Computed values

We ran MS0 on Rb₂Tl₃AgO₂S [Pmm2, no. 25] (remark: doubtful: the cell and its end members may not have kept one structure) and found that its formation energy referenced to the P4/mmm phases of Rb₅AgO₂S and Tl₅AgO₂S is -9.078 meV/atom.